SrIr8O20 (space group P-421m, #113) / r²SCAN, with faces that a learned potential relaxed and DFT didn't / E_f (5 nm NP, from slabs relaxed by MLIP, not DFT): -0.840 eV/atom
RhIrB2 (space group P-6m2) / r2SCAN meta-GGA / formation energy: -0.34 eV/atom